Calculated properties

1. tetragonal ZnIn$_2$SnP$_4$ (space group I-42m): HSE06 hybrid DFT calculated smallest direct gap 1.52 eV
2. La2HgO2Te2 (space group P42/nmc), start: r²SCAN: G0W0@r2SCAN lowest direct QP gap from one-shot GW starting from r2SCAN 2.53 eV, E$_g$,dir − E$_g$ (G0W0 on r2SCAN) 0.71 eV